DFT results

| Crystal | Space group | Functional | ΔEf [eV atom⁻¹] |
|---|---|---|---|
| Cu2RhO2F | C2/m | r²SCAN | -0.8 |